{"compound": "MgNi6As4", "space_group": "No. 187", "method": "PET-OMat-S (machine-learned potential)", "remark": "without LO-TO splitting", "highest zone-center phonon [cm-1]": 279}
{"compound": "AlGa", "space_group": "R-3m", "system": "-0.5% biaxial strain in the (0001) plane", "method": "MACE-MPA-0 (machine-learned potential)", "remark": "without LO-TO splitting", "highest zone-center phonon [cm-1]": 217}
{"compound": "In3BP2Sb2", "space_group": "No. 8", "method": "PET-MAD-S 1.6+D3(BJ) (machine-learned potential)", "remark": "without LO-TO splitting", "highest zone-center phonon [cm-1]": 558}
{"compound": "IrRu4Ni3", "space_group": "P2/m", "method": "PBEsol", "remark": "without LO-TO splitting", "highest zone-center phonon [cm-1]": 255}